Calculated properties

Al-terminated NiAl(100) surface with one Al atom at 2.9 Å depth replaced by Mg by r²SCAN+rVV10 on rescaled rev-vdW-DF2 geometries (remark: the same calculation in rev-vdW-DF2 missed its lab check on pure metals; the clean slab may be magnetic) → substitution energy of Mg for Al relative to bulk Mg and bulk Al 0.86 eV
GaN (gallium nitride), Mn-H pair (Mn$_\text{Ga}$–H$_\text{i}$), net spin 3 μB at charge +2 and 4 μB at charge +1 by DD-r²SCAN (remark: the pair isn't bound at some charges; such values missed their lab check) → classical (Franck-Condon) emission energy for radiative electron capture at charge +2 2.59 eV, vertical photoionization energy for hole emission from charge state +2 1.10 eV
tetragonal IrO$_2$ (iridium oxide) (space group P4$_2$/mnm), interstitial Ta by RPBE on r²SCAN geometries (remark: not checked against measurements) → E$_{sol}$(Ta) vs. bulk Ta 0.32 eV
La-doped rutile TiO$_2$ with 2 La replacing Ti and 1 O vacancy per 8 formula units, lowest arrangement found, (101) film clamped to the lattice of SnO2, space group P1 by r²SCAN+rVV10 (remark: not checked against measurements; the rutile cell is probably only metastable; the rutile cell is partly reconstructed; for one orientation of the dopants; the film keeps a shear from its dopants' order) → in-plane film strain due to the basal lattice mismatch (positive if tensile) -4.84 %, imposed in-plane lattice strain via the c-axis length (+ = tensile) 3.64 %
a-In–Ga–Zn–O with cation ratio In:Ga:Zn = 10:1:1, Ga atom (neighbours O at 1.83, 1.84 and 1.85 Å; H at 1.68 Å; nearest metal In at 2.89 Å; 1.68 Å from the defect) at an O vacancy holding two H (charge +2; as one H on metal and a hydroxyl; the missing O was bonded to 2 In and 1 Ga; nearest metals Ga at 1.8 Å, In at 2.0 Å, In at 2.3 Å, In at 3.2 Å and In at 3.5 Å) by r²SCAN ΔSCF (remark: not checked against measurements; a learned potential made the glass; without the cell's charged background, about 0.2 eV higher per unit of positive charge) → core-electron binding energy shift ΔCEBE of Ga 2p from the Ga mean in the defect-free film 0.52 eV
Co (space group Fm-3m), adsorbed atomic O on the (111) surface, unreconstructed, with the B step (close-packed, with a triangular microfacet), on the vicinal (332) surface with terraces 11.3 Å wide, one O per 7.3 Å of step, with O at the step, in an hcp hollow, bonded to 1 Co of the step's edge and 2 Co of the terrace by DFT-PBEsol → local magnetic moment on O 0.1 μ_B
beta-gallium(III) oxide (space group C2/m), P substitutional on O, on the O site with 3 Ga neighbours at a mean 1.91 Å, net spin 0 μB at charge +1 and 1 μB at charge 0, in a metastable form at charge +1 by DD-r²SCAN (remark: a lower electronic state was found; one charge is never the lowest (negative U); such values missed their lab check) → vertical optical ionization energy, electron to the conduction band, initial charge state 0 4.26 eV
the aqueous cleavage of the Si-Si bond of Si(OH)3-SiH(SiH3)2 (a cluster model of silicon) by HF, 3 further explicit waters, etchant at 1 mol/L, associative path by LC-ωPBE-D3(BJ)/SMD//B3LYP-D4 (remark: this method missed its lab check; the change with temperature is unreliable) → log10 of the per-bond transition state theory rate in s⁻¹ at 80 °C in 1 M etchant -0.6
(001)-oriented monoclinic HfO$_2$ on amorphous SiO$_2$, O vacancy with added 2 F (charge -2; 0.2 Å into the amorphous SiO2 from the interface; nearest its centre are F at 1.1 Å, F at 1.7 Å and O at 2.1 Å) in a stack by PBEsol on HSE06 geometries (remark: atoms' shifts narrowly missed their lab check; one small model of the interface; atoms move off their sites) → defect-induced initial-state O 1s core-level shift for one atom 2.1 Å from the defect center -1.04 eV, defect-induced initial-state Hf 4f core-level shift for one atom 2.2 Å from the defect center -0.70 eV, defect-induced initial-state Si 2p core-level shift for one atom 2.6 Å from the defect center -2.64 eV, defect-induced initial-state Hf 4f core-level shift for one atom 2.8 Å from the defect center -0.60 eV, defect-induced initial-state O 1s core-level shift for one atom 2.8 Å from the defect center -0.60 eV, defect-induced initial-state O 1s core-level shift for one atom 3.0 Å from the defect center -0.42 eV
(0001) face of beta-Si$_3$N$_4$ carrying 6.0 NH$_2$ sites and 6.0 NH sites per nm², band of the wag of NH2 bonded to Mo (mixed with the torsion of NH2 bonded to Mo; one mode per cell) at the reacting site after the step N-MoF5* + NH3 → N-MoF4(NH2)* + HF (earlier: MoF6 binds at N-H and loses F as HF; one surface proton had also moved), 1.5 nm² cell by r²SCAN+rVV10 (remark: the product may have lower forms) → relative contribution of the named vibration to the band 60 %
Si(100)-(2×1) with two Cl atoms per dimer, one at each end, Si atom (in SiH2; bonded to 2 H, and to Cl and Si of the surface) of reacted SiH2 (turned into ClH2Si (with Cl from the slab, on Si)), coverage 0.85 per nm² by PBEsol ΔSCF on r²SCAN+rVV10 geometries (remark: its lab check passed, but had no case like this; other products may be lower) → Si 2p3/2 core-level binding energy (CLBE, from the surface's pre-adsorption vacuum level, aligned to one measured peak) 106.09 eV, ΔBE(Si 2p3/2) vs. the substrate peak 1.08 eV
a-GaZnO (Ga:Zn = 2:1), O atom (neighbours Ga at 1.86 Å (which has 4 O), Ga at 1.89 Å (4 O), Ga at 1.90 Å (4 O)), defect-free, quenched sample 8, 1 eV broadening, energy scale calibrated to ZnO's measured peak by LAK with a full core hole on r²SCAN geometries (remark: such values missed their lab check; a learned potential made the glass) → O K-edge absorption onset at a cross section of 0.25 Mb 533.09 eV, absorption-weighted mean photon energy ⟨E⟩ at the O K edge from 528 to 548 eV 538.99 eV, position of the 1st of 3 absorption peaks at the O K edge 534.7 eV, O K-edge absorption peak energy (2nd of 3 peaks) 538.1 eV, O K-edge photoabsorption peak location (no. 3 of 3) 546.2 eV
clean Ir(111), band of the umbrella of CH3 bonded to Si (3 modes per cell) at the reacting site before the step Cl* + SiMe3* → SiMe3Cl (earlier: SiMe3Cl dissociates at its bond to Cl), 1.0 nm² cell by DFT-PBEsol (remark: such values missed their lab check in r2SCAN+rVV10) → harmonic freq. (intensity-weighted avg.) 1196 1/cm
amorphous In-Ga-Zn oxide (In:Ga:Zn = 2:3:1), Zn atom (bonded to 4 O; 2.33 Å from the defect) at interstitial H (charge -1; as a hydroxyl; nearest metals Zn at 2.3 Å, Ga at 2.5 Å, In at 2.7 Å, In at 3.0 Å and Ga at 3.1 Å) by DFT-r2SCAN (remark: such values missed their lab check; a learned potential made the glass; it may ionize in a larger cell; metals trap two of the electrons, and in HSE06 such forms are almost never as stable as charge +1; includes a lasting rearrangement of the glass) → C_Q(⁶⁷Zn) 41.2 MHz, η (EFG) 0.74
YAG (YAG) (space group Ia$\bar{3}$d), Ag substitutional on Al, on the 16a site with 6 O neighbours at a mean 1.92 Å by DFT-HSE06 → nearest-neighbour distance d$_{NN}$ of Ag (neighbour: O), charge +2 1.97 angstrom, off-center displacement of Ag (charge state +2) 0.00 angstrom, nearest-neighbour distance d$_{NN}$ of Ag (neighbour: O), charge +1 1.98 angstrom, off-center displacement of Ag (charge state +1) 0.00 angstrom, nearest-neighbour distance d$_{NN}$ of Ag (neighbour: O), charge 0 2.11 angstrom, off-center displacement of Ag (charge state 0) 0.00 angstrom
the reaction Si3H8* → SiH3SiHSiH3* + H* on Si-terminated tetragonal WSi2(112) precovered with 14.5 Si per nm², 1.24 nm² cell by harmonic transition-state theory on r²SCAN+rVV10//rev-vdW-DF2 (remark: the same calculation in rev-vdW-DF2 missed its lab check on clean surfaces' barriers; the surface itself rearranges; the layer rearranges into a lower form than its reference; the search may have missed a lower arrangement of the layer) → log10 of the reactive uptake coefficient per gas-surface collision at T = 300 °C -0.8